Computed values

When conduction electrons in Ba₂ScGaO₅ (Imma) is calculated with HSE06 + SOC, the S at carrier concentration 1e+18 cm⁻³ and T = 300 K is -425 μV/K, the S at carrier concentration 1e+19 cm⁻³ and T = 300 K is -233 μV/K, the S at carrier concentration 1e+20 cm⁻³ and T = 300 K is -81 μV/K and the S at carrier concentration 1e+21 cm⁻³ and T = 300 K is -20 μV/K.
We ran r2SCAN + SOC on p-type transport in Cu₂InAlSe₂S₂ (P1) (remark: The undoped crystal's own electrons and holes change the coefficient by 10 μV/K or more up to 10¹⁸ per cm³ at 900 K, and the second set's often at heavier doping and lower temperature too. Those values hang on the gap, and on giving electrons and holes the same relaxation time. r2SCAN usually makes a gap too narrow. HSE06 gives these bands a gap of 1.71 eV) and found that its S at carrier concentration 1e+18 cm⁻³ and T = 300 K is 550 μV/K, its S at carrier concentration 1e+19 cm⁻³ and T = 300 K is 355 μV/K, its S at carrier concentration 1e+20 cm⁻³ and T = 300 K is 183 μV/K and its S at carrier concentration 1e+21 cm⁻³ and T = 300 K is 90 μV/K.
We ran HSE06 + SOC on conduction electrons in AlSiP (P3m1) and found that its S at carrier concentration 1e+18 cm⁻³ and T = 300 K is -490 μV/K, its S at carrier concentration 1e+19 cm⁻³ and T = 300 K is -294 μV/K, its S at carrier concentration 1e+20 cm⁻³ and T = 300 K is -121 μV/K and its S at carrier concentration 1e+21 cm⁻³ and T = 300 K is -38 μV/K.
When p-type transport in C₅H₅N₂NaO₄ (P1̄) is calculated with HSE06 + SOC, the S at carrier concentration 1e+18 cm⁻³ and T = 300 K is 643 μV/K, the S at carrier concentration 1e+19 cm⁻³ and T = 300 K is 445 μV/K, the S at carrier concentration 1e+20 cm⁻³ and T = 300 K is 248 μV/K and the S at carrier concentration 1e+21 cm⁻³ and T = 300 K is 63 μV/K.
When conduction electrons in Al(TeO₃)F (P2₁/c) is calculated with r2SCAN + SOC, the S at carrier concentration 1e+18 cm⁻³ and T = 300 K is -655 μV/K, the S at carrier concentration 1e+19 cm⁻³ and T = 300 K is -457 μV/K, the S at carrier concentration 1e+20 cm⁻³ and T = 300 K is -265 μV/K and the S at carrier concentration 1e+21 cm⁻³ and T = 300 K is -112 μV/K.
When conduction electrons in Mg₃ZnSe₄ (P4̄3m) is calculated with HSE06 + SOC, the S at carrier concentration 1e+18 cm⁻³ and T = 300 K is -283 μV/K, the S at carrier concentration 1e+19 cm⁻³ and T = 300 K is -113 μV/K and the S at carrier concentration 1e+20 cm⁻³ and T = 300 K is -29 μV/K.
When electrons in HgCdO2 (R-3m) is calculated with r2SCAN + SOC (remark: The undoped crystal's own electrons and holes change the coefficient by 10 μV/K or more up to 10¹⁸ per cm³ at 900 K, and the second set's often at heavier doping and lower temperature too. Those values hang on the gap, and on giving electrons and holes the same relaxation time. r2SCAN usually makes a gap too narrow. HSE06 gives these bands a gap of 1.96 eV), the S at carrier concentration 1e+18 cm⁻³ and T = 300 K is -364 μV/K, the S at carrier concentration 1e+19 cm⁻³ and T = 300 K is -177 μV/K and the S at carrier concentration 1e+20 cm⁻³ and T = 300 K is -52 μV/K.
When p-type transport in Tl₂Te₃ (C2/c) is calculated with HSE06 + SOC, the S at carrier concentration 1e+18 cm⁻³ and T = 300 K is 466 μV/K, the S at carrier concentration 1e+19 cm⁻³ and T = 300 K is 274 μV/K, the S at carrier concentration 1e+20 cm⁻³ and T = 300 K is 128 μV/K and the S at carrier concentration 1e+21 cm⁻³ and T = 300 K is 61 μV/K.
We ran r2SCAN + SOC on p-type transport in SrCF (C2/m) (remark: The holes are so heavy that they may hop rather than move in bands, which the calculation assumes) and found that its S at carrier concentration 1e+18 cm⁻³ and T = 300 K is 800 μV/K, its S at carrier concentration 1e+19 cm⁻³ and T = 300 K is 602 μV/K, its S at carrier concentration 1e+20 cm⁻³ and T = 300 K is 404 μV/K and its S at carrier concentration 1e+21 cm⁻³ and T = 300 K is 207 μV/K.
When conduction electrons in skutterudite IrP₃ is calculated with HSE06 + SOC, the S at carrier concentration 1e+18 cm⁻³ and T = 300 K is -638 μV/K, the S at carrier concentration 1e+19 cm⁻³ and T = 300 K is -440 μV/K, the S at carrier concentration 1e+20 cm⁻³ and T = 300 K is -247 μV/K and the S at carrier concentration 1e+21 cm⁻³ and T = 300 K is -80 μV/K.
We ran HSE06 + SOC on p-type transport in BiCu₂AlSe₄ (I4̄2m) and found that its S at carrier concentration 1e+18 cm⁻³ and T = 300 K is 549 μV/K, its S at carrier concentration 1e+19 cm⁻³ and T = 300 K is 353 μV/K, its S at carrier concentration 1e+20 cm⁻³ and T = 300 K is 170 μV/K and its S at carrier concentration 1e+21 cm⁻³ and T = 300 K is 46 μV/K.
We ran HSE06 + SOC on p-type transport in Ga(IO₃)₃ (P6₃) (remark: The holes are so heavy that they may hop rather than move in bands, which the calculation assumes) and found that its S at carrier concentration 1e+18 cm⁻³ and T = 300 K is 763 μV/K, its S at carrier concentration 1e+19 cm⁻³ and T = 300 K is 565 μV/K, its S at carrier concentration 1e+20 cm⁻³ and T = 300 K is 366 μV/K and its S at carrier concentration 1e+21 cm⁻³ and T = 300 K is 165 μV/K.
When p-type transport in Ag₂MgGaF₇ weberite is calculated with r2SCAN + SOC (remark: The holes are so heavy that they may hop rather than move in bands, which the calculation assumes), the S at carrier concentration 1e+18 cm⁻³ and T = 300 K is 828 μV/K, the S at carrier concentration 1e+19 cm⁻³ and T = 300 K is 630 μV/K, the S at carrier concentration 1e+20 cm⁻³ and T = 300 K is 432 μV/K and the S at carrier concentration 1e+21 cm⁻³ and T = 300 K is 235 μV/K.
When p-type transport in Mg₃N₂ (R3̄c) is calculated with HSE06 + SOC, the S at carrier concentration 1e+18 cm⁻³ and T = 300 K is 551 μV/K, the S at carrier concentration 1e+19 cm⁻³ and T = 300 K is 355 μV/K, the S at carrier concentration 1e+20 cm⁻³ and T = 300 K is 178 μV/K and the S at carrier concentration 1e+21 cm⁻³ and T = 300 K is 89 μV/K.
When p-type transport in α-SrTa₂O₆ is calculated with HSE06 + SOC (remark: The holes are so heavy that they may hop rather than move in bands, which the calculation assumes), the S at carrier concentration 1e+18 cm⁻³ and T = 300 K is 765 μV/K, the S at carrier concentration 1e+19 cm⁻³ and T = 300 K is 567 μV/K, the S at carrier concentration 1e+20 cm⁻³ and T = 300 K is 370 μV/K and the S at carrier concentration 1e+21 cm⁻³ and T = 300 K is 181 μV/K.
When conduction electrons in CdIn₂SnAs₄ (I4̄2m) is calculated with HSE06 + SOC, the S at carrier concentration 1e+18 cm⁻³ and T = 300 K is -90 μV/K and the S at carrier concentration 1e+19 cm⁻³ and T = 300 K is -32 μV/K.